Simulation summary

Compound; Space group; Case; Method; Remark; Result
180° wall between polar domains on the (10-10) plane of wurtzite ZnO; -; the zigzag inversion boundary IDB*, at +5% biaxial strain across the polar axis; r2SCAN+rVV10; not checked against measurements; "domain wall formation energy per unit area 113.7 mJ/m²; domain-wall motion barrier per unit wall area 84.3 mJ/m²; lattice depinning field of the domain wall moving as a whole, 0 K 7.3 MV/cm; polarization difference across the domain wall 122.4 μC/cm²"
Al(C2H5)Cl* fragmentation step giving AlCl* + C2H5* on an Al3Sc(111) slab with an Al/Sc mixed termination; -; -; r2SCAN+rVV10//rev-vdW-DF2; the same calculation in rev-vdW-DF2 missed its lab check; activation energy (Ea) relative to the adsorbed reactant state 1.08 eV
AlClF adsorbed on Al-terminated γ-TiAl(110); -; -; optB88-vdW//rev-vdW-DF2; the same calculation in rev-vdW-DF2 missed its lab check; ΔE_form (ref. Al(s), HCl(g), HF(g), H2(g)) -4.00 eV
Co; P63/mmc, no. 194; Mn_Co at an edge ⟨a⟩ dislocation with a prismatic glide plane, Burgers vector 1/3⟨11-20⟩, line along [0001], glide plane (1-100), one defect per 8.2 Å of line; RPBE; "the same calculation in r2SCAN missed its lab check in other metals; the guest's moment changes sign between sites or methods"; binding energy to the dislocation (positive = attractive) 0.71 eV
a free-standing (010) film of 8 cation layers cut from monoclinic (P21/c) ZrO2; -; bare; one-shot HSE06 on r2SCAN+rVV10 orbitals and geometries; "not checked against measurements; the k-mesh can miss a band edge"; electron affinity from the bulk CBM, averaged over both surfaces 3.50 eV
amorphous In-Ga-Zn oxide (In:Ga:Zn = 10:1:1); -; "In atom (bonded to 5 O; 3.02 Å from the defect) at interstitial H (charge +1; as a hydroxyl; nearest metals In at 2.7 Å, In at 2.7 Å, In at 2.8 Å, In at 2.8 Å and In at 2.9 Å)"; DFT (r2SCAN); "such values missed their lab check, which had only other elements; a learned potential made the glass"; "C_Q(¹¹⁵In) -102 MHz; ηQ 0.70"
polar orthorhombic (Pca21) ZrO2 with Y on 6.25% of the cation sites and compensating vacancies on 1.56% of the O sites; -; clamped to the polar phase's (001) plane at +1% biaxial strain, in its own lowest orientation, one quasi-random Zr30Y2O63 cell; DFT (LDA); not checked against measurements; "short lattice constant of the pseudocubic cell 5.003 angstrom; second-longest pseudocubic lattice parameter 5.082 angstrom; longest pseudocubic lattice constant 5.273 angstrom"
bilayer SnS2 in antiparallel alignment as it slides from the AbC AcB to the AbC BaC configuration; -; at +2% biaxial strain, sites lettered from the bottom, anions in capitals; DFT (LDA); not checked against measurements; "fixed lattice constant (a = (1 + ε)a_monolayer at the applied strain ε) 3.692 angstrom; change in the electrostatic potential step (top vacuum minus bottom vacuum) -79.5 mV; switchable out-of-plane polarization P_2D (half the absolute change in dipole per area) 0.352 pC/m; energy barrier for interlayer sliding 26.38 meV per unit cell; activation energy per unit area for layer sliding 2.236 meV/Å²; maximum interfacial shear stress between the sliding layers 539 MPa"
asymmetric 40.5° grain boundary (5 -14 3)/(-5 -13 6) (Σ23) in fcc Cu; -; -; DFT (PBEsol); not checked against measurements; GBE 1.1 J/m^2
a-SiO2 (4.1 OH/nm²); -; "surface Si atom (bonded to 4 O; 1.7 Å below the surface's top heavy atom; one of 7 alike)"; r2SCAN on r2SCAN+rVV10 geometries; "one small patch, and a learned potential made the glass; the surface is metastable, as it has a lower form"; "initial-state Bader charge of Si (no core hole) 3.23 e; Bader charge on core-ionised Si, counting the hole's positive charge 3.49 e; full span of initial-state Si 2p3/2 XPS shifts within the set of like atoms (highest − lowest) 0.70 eV"
GaN(0001), with NH2 on three in four of the top Ga atoms and NH3 on the rest, after replacing 8.6 NH2 per nm² by F; -; 1.05 nm² cell; HSE06//r2SCAN+rVV10; the polar slab has an unscreened field; "VBM of the upper half of the slab vs. vacuum -7.94 eV; E_LUMO − E_vac for the upper half of the slab -3.67 eV"
In-Ga-Zn oxide (amorphous, 3:1:1 metal atomic ratio); -; "O atom (bonded to 3 In and 1 Ga; 3.12 Å from the defect) at interstitial H (charge -1; as a hydroxyl; nearest metals In at 2.5 Å, In at 2.6 Å, In at 2.7 Å, Zn at 2.8 Å and In at 2.8 Å)"; DFT (r2SCAN); "such values missed their lab check; a learned potential made the glass; metals trap two of the electrons, and in HSE06 such forms are almost never as stable as charge +1; includes a lasting rearrangement of the glass"; "¹⁷O C_Q 2.10 MHz; ηQ 0.53"
the second intermediate in the aqueous cleavage of the Si-B bond of Si(OH)3-BH3⁻ (a cluster model of boron-doped silicon) by water; -; "3 further explicit waters, in pure water, direct path with no adduct; at this point: with the bond whole"; B3LYP-D4/C-PCM; -; silicon–boron separation along the bond to the leaving group 2.548 angstrom
ZrF4(-111) in the β phase; -; ligand transfer F* + HCl → Cl* + HF, which hands Cl to a top Zr atom (originally bonded to 6 F), 1.80 nm² cell; transition-state theory on rev-vdW-DF2//r2SCAN+rVV10; "r2SCAN+rVV10 missed its lab check on barriers; the products lie above the transition state"; "log10 of the rate per vacant site in s⁻¹ for barrier crossing from the gas phase, 1 Torr and 150 °C -0.3; log10 of the rate per vacant site in s⁻¹ for barrier crossing from the gas phase, 1 Torr and 250 °C 0.2; log10 of the rate per vacant site in s⁻¹ for barrier crossing from the gas phase, 1 Torr and 350 °C 0.6; common logarithm of the elementary-step rate constant in s⁻¹ at 150 °C, referenced to the adsorbed state 5.7; common logarithm of the elementary-step rate constant in s⁻¹ at 250 °C, referenced to the adsorbed state 6.9; common logarithm of the elementary-step rate constant in s⁻¹ at 350 °C, referenced to the adsorbed state 7.6"
4H-SiC(0001), with one H on each top Si atom, after adsorbing 12.2 O per nm²; -; removal of one surface atom as CO2(g), 0.98 nm² cell; RPBE//r2SCAN+rVV10; "not checked against measurements; a rebuilt layer, which a real surface needn't reach; an upper bound; on the hexagonally stacked one of this polytype's two terraces"; energy of removal at the most favourable site found, using surface ligands where any are needed 7.08 eV
CuAu-type InGaAs2; -; chromium interstitial (Cr_i), an ordered alloy, in the lowest form on its migration path; hybrid DFT (HSE06); "a rival form or path lies close; not checked against measurements"; "relaxation volume in charge state +1 with the Fermi level at the valence band maximum 14.8 Å^3; defect relaxation volume in charge state +1 at EF = E_CBM 31.5 Å^3"
gas-phase reaction InH2(NHtBu) → InH2(NH2) + Me2C=CH2; -; -; ωB97M-V//PBE0-D3(BJ); not checked against measurements; "heat of reaction at 298 K (ΔH, negative if exothermic) 60.4 kJ mol⁻¹; Gibbs free energy of reaction at 298 K and 1 bar 7 kJ mol⁻¹; Gibbs free energy of reaction at 500 K and 1 bar -30 kJ mol⁻¹; Gibbs free energy of reaction at 700 K and 1 bar -66 kJ mol⁻¹"
hydroxylated (0001) surface of α-Al2O3 with a bridging OH density of 15.3 nm⁻²; -; "C atom (bonded to H, 2 C and Mg; one of 5 alike) of intact adsorbed MgCp2, coverage 0.73 per nm²"; r2SCAN on r2SCAN+rVV10 geometries; partly dissociated, with a bond stretched by over 18%; "initial-state Bader charge of C (no core hole) -0.23 e; Bader charge on core-ionised C, counting the hole's positive charge -1.31 e; gain in QTAIM electron population of the adsorbate due to the core hole (exaggerates the charge transfer) 0.09; full span of initial-state C 1s XPS shifts within the set of like atoms (highest − lowest) 0.30 eV"
monoclinic (P21/c) HfO2 with Sc on 6.25% of the cation sites and F on 3.12% of the anion sites; -; stress-free, one quasi-random Hf30Sc2O62F2 cell; HSE06 on r2SCAN+rVV10 geometries; not checked against measurements; E − E_Pca2_1 -68.4 meV per formula unit
AlN; -; vacant aluminum site adjacent to the hydrogen interstitial (Va_Al–H_i), charge -1, spin 1/2, about Cs symmetry, nucleus: N with 3 Al at 1.80 to 1.82 Å, 3.36 Å from the atom with the most spin, mean of 2 alike; hybrid DFT (HSE06); the sign means little, as η is near 1; "e²Qq/h (¹⁴N) -0.47 MHz; quadrupolar asymmetry parameter ηQ 0.94"
Cl_O in low-density a-InGaZnO4 (5.53 g/cm³); -; at an O site originally bonded to Zn at 2.07 Å, In at 2.09 Å, In at 2.15 Å, Zn at 2.17 Å, Fermi level at the conduction band minimum, against ½Cl2 and ½O2; DFT (r2SCAN); "a learned potential made the glass; not checked against measurements; one site in one model"; E_f (q = +1) 1.36 eV
gaseous YBr3; -; name: yttrium tribromide; ωB97M-V//ωB97X-D3(BJ); not checked against measurements; "first vertical ionization energy 10.70 eV; adiabatic ionisation potential (AIP) 9.88 eV; electron affinity (vertical) 1.48 eV; adiabatic electron affinity 1.61 eV; vertical detachment energy (VDE) of the anion 1.72 eV"
reaction P(SH)2(g) → P(SH)(g) + SH(g); -; -; CCSD(T)//ωB97X-D3(BJ); "not checked against measurements; a ground state's spin is unsure"; bond cleavage energy at 0 K 2.69 eV
Nb grain boundary (bcc, Σ17, symmetric tilt, plane (223), axis [1-10]); -; -; DFT (r2SCAN); -; largest interstitial void radius, measured to the nearest nucleus 2.12 angstrom